Calculated properties

monoclinic K2CP2 (space group C2/m) by HSE06 -> P-site bond distance averaged over the first neighbor shell 1.643 angstrom
P4Te3S3 (space group Cm) by rev-vdW-DF2 -> P-site bond distance averaged over the first neighbor shell 2.568 angstrom